DFT results

Br/Si(100)-(2×1) (two Br per dimer, one on each atom), one impact of a neutral 25 eV Ar atom, incident along the normal, on a line that passes 0.93 Å from Br 2.1 Å above the top and 0.70 Å from Si at the top, slab at 0 K; r2SCAN molecular dynamics (remark: one trajectory, not a mean); kinetic energy of the atoms that stay (at the run's end, after 520 fs) 4.02 eV; gain in potential energy (at the run's end, after 520 fs) 11.62 eV; energy carried off by the damping that stands for the surrounding solid (at the run's end, after 520 fs) 7.40 eV
bare m-HfO2(-111) surface, one impact of a neutral 35 eV Ar atom, incident along the normal, on a line that passes 0.80 Å from O 1.2 Å below the top and 1.59 Å from Hf 1.2 Å below the top, slab at 0 K; r2SCAN molecular dynamics (remark: one trajectory, not a mean); kinetic energy of the atoms that stay (at the run's end, after 371 fs) 9.95 eV; gain in potential energy (at the run's end, after 371 fs) 12.34 eV; energy carried off by the damping that stands for the surrounding solid (at the run's end, after 371 fs) 10.74 eV
bare W(100) surface, one impact of a neutral 8 eV He atom, incident along the normal, on a line that passes 0.35 Å from W 1.5 Å below the top and 1.87 Å from W 3.1 Å below the top, slab at 0 K; r2SCAN molecular dynamics (remark: one trajectory, not a mean); kinetic energy of the atoms that stay (at the run's end, after 113 fs) 0.34 eV; gain in potential energy (at the run's end, after 113 fs) 0.46 eV; energy carried off by the damping that stands for the surrounding solid (at the run's end, after 113 fs) 0.06 eV
clean Si0.5Ge0.5(100) p(2x2) slab with tilted dimers, one impact of a neutral 25 eV Ar atom, incident along the normal, on a line that passes 0.68 Å from Ge 4.4 Å below the top and 1.25 Å from Si 5.8 Å below the top, slab at 0 K; r2SCAN molecular dynamics (remark: the slab is thin for this impact; one trajectory, not a mean); kinetic energy of the atoms that stay (at the run's end, after 497 fs) 3.39 eV; gain in potential energy (at the run's end, after 497 fs) 9.57 eV; energy carried off by the damping that stands for the surrounding solid (at the run's end, after 497 fs) 9.90 eV